Task: estimate the DFT-r2SCAN result for the (110) surface of Zn2GaO2N [Cmc21].
Answer: surface energy per unit area 1.4 J m⁻²

Q: What does Meep, on r²SCAN with the gap of HSE06 give for MgZrN2 [I41/amd]?
A: The metalens zone efficiency at 633 nm is 79.5 %.

Task: estimate the DFT-r2SCAN result for GdInSe2 [R-3m].
Answer: total magnetic moment per atom 0.0 μB per atom

Task: estimate the DFT-r2SCAN result for Zr6ON5 [C2/m].
Answer: total magnetic moment per atom 0.0 μB per atom

Task: estimate the r²SCAN+rVV10 result for Ba3LaO4 [C2/m].
Answer: volume 20 Å³/atom

Q: What does r²SCAN, Reuss's bound at 300 K give for Ti3Al2O [P4132]?
A: The Reuss bulk modulus KR at 300 K (r2SCAN) is 151.6 GPa.

Q: What does r²SCAN, Reuss's bound at 300 K give for LaIr6B4 [P6/mmm]?
A: The Reuss bulk modulus KR at 300 K (r2SCAN) is 234.5 GPa.

Q: What does vdW-DF-cx give for SbTe2 [P-3m1]?
A: The formation energy from the elements is 0.0 eV/atom.

Q: What does DFT-r2SCAN give for Ge3Te4 [Fd-3m]?
A: The formation energy from the elements is 0.1 eV/atom.

Task: estimate the r²SCAN+U result for spinel nickel germanate.
Answer: theoretical minimum direct band gap 2.82 eV and theoretical SOC-corrected band gap 2.82 eV

Q: What does DFT-r2SCAN give for stannite CuZn2GaSe4 [I-42m]?
A: The ion-clamped dielectric constant (r²SCAN) is 7.64.

Q: What does DFT-HSE06 give for Bi2MgSe4 [R-3m]?
A: The theoretical band-gap energy is 1.2 eV.